First-principles data

calcite-type CrBO₃, substitutional Fe on the Cr site (FeCr), 1 of 8 replaced | r²SCANh | calculated electronic gap between occupied and empty levels: 2.752 eV | M_tot per cell: 26 μB | highest spin moment of any atom: 4.016 μB